PBE0@PBE predicts that Ba2Sn2HfZr3O12 (#8) has a theoretical energy band gap of 4.93 eV.